Calculated properties

| Crystal | System | Theory | Remark | ¹⁷O quadrupolar coupling constant C_Q [MHz] |
|---|---|---|---|---|
| InGaZnO4 in a low-density amorphous state at 5.24 g/cm³ | O atom (bonded to 1 In and 2 Ga at 1.84 to 2.14 Å), undefected host, quenched structure no. 7 | r2SCAN with semicore states | such values missed their lab check; a learned potential made the glass | 5.23 |